Calculations on ScFe2Sn2 [Pbcm] with DFT-PBE yield a calculated density of 7.36 g cm⁻³, an E_compound − E_competing phases of 144 meV atom⁻¹ and a cohesion energy of 4.20 eV per atom.
Calculations on NaScSe2 [R-3m] with DFT-r2SCAN yield a calculated density of 4.08 g cm⁻³, an E_compound − E_competing phases of -137 meV atom⁻¹ and a cohesion energy of 4.38 eV per atom.